Simulation summary

- HgSiO2 (P6/mmm, hexagonal): r2SCAN formation energy -2.2 eV/atom
- Ni3Al6Si (Fmm2, orthorhombic): r2SCAN formation energy -0.5 eV/atom
- Li2MnCrO4 (C2/c, monoclinic): HSE06 formation energy -2.2 eV/atom
- B5P (P4mm, tetragonal): r2SCAN formation energy 0.1 eV/atom
- Co7Al (P-6m2, hexagonal): r2SCAN formation energy 0.0 eV/atom
- Rb4BaS3 (Imm2): r2SCAN formation energy -1.4 eV/atom
- Sr5Ge3 (I4/mcm): PBE formation energy -0.6 eV/atom
- La3GdO4Cl4 (Pmm2, orthorhombic): r2SCAN formation energy -3.5 eV/atom
- HeFeF3 (Pm-3m, cubic): r2SCAN+U formation energy -2.1 eV/atom
- BaSrTi2N4 (P4mm, tetragonal): r2SCAN formation energy -1.6 eV/atom
- AgCuF8 (Imm2, orthorhombic): PBE formation energy -0.9 eV/atom
- LiMn2Se2S (Cmc21): r2SCAN formation energy -1.0 eV/atom
- Sc2TiVC4 (Pmmn): r2SCAN formation energy -0.7 eV/atom
- Mn2Pt3(CN)6 (C2/m, monoclinic): r2SCAN formation energy 0.0 eV/atom
- Ba2CoGe2O7 (P-421m): r2SCAN formation energy -2.3 eV/atom
- Ba3YRu2O9 (P6_3/mmc, hexagonal): r2SCAN formation energy -2.5 eV/atom
- CsMn2F6 (P4_12_12, tetragonal): r2SCAN+rVV10 formation energy -3.0 eV/atom
- Sr3Sm2Zr4F28 (Cm, monoclinic): PBE0 formation energy -4.1 eV/atom
- Y3Pt5Al4Si2 (Immm, orthorhombic): r2SCAN formation energy -1.1 eV/atom
- CaAgBi (P63mc): PBE formation energy -0.6 eV/atom
- Ba2Fe2O5 (I4/mmm): r2SCAN+rVV10 formation energy -2.3 eV/atom
- Li3FeP2 (Pn-3m): r2SCAN formation energy -0.5 eV/atom
- HgCdAsI (Pmma, orthorhombic): r2SCAN+rVV10 formation energy -0.3 eV/atom
- magnesite (MgCO3) (R-3c): r2SCAN+rVV10 formation energy -2.3 eV/atom [lab value: formation enthalpy -1112.9 kJ/mol, or -2.3069 eV/atom (298 K)]